Simulation summary

At the rev-vdW-DF2//r²SCAN+rVV10 level, the etch step (*O)3Zr(OH) + HCl(g) → (*O)3ZrCl + H2O(g) (HCl replacing OH; Zr in place of the reacting Si atom) on single-silanol-terminated (101) surface of α-cristobalite SiO2 with a hydroxyl density of 4.9 nm⁻² (cell area 1.63 nm²) (remark: r2SCAN+rVV10 missed its lab check on barriers; a higher saddle may lie on the way; the saddle covers only a later part of the step; the saddle may be that of another motion) shows an energy barrier measured from the path's initial state of 0.28 eV, an energy of the transition state with respect to the infinitely separated reactants of -0.81 eV and a ΔE_overall (maximum of later-state minus earlier-state energy, incl. desorption) of 0.74 eV.

At the RPBE//r²SCAN+rVV10 level, the reaction Cl* + H* → HCl(g) (recombinative desorption) at the two atoms of one dimer (Si-Cl and Si-H) on otherwise clean Si(001)-2×1 with an in-plane strain of −3.0% (2.22 nm² supercell) (remark: r2SCAN+rVV10 missed its lab check on barriers; no saddle was found) shows a forward activation energy of 2.22 eV.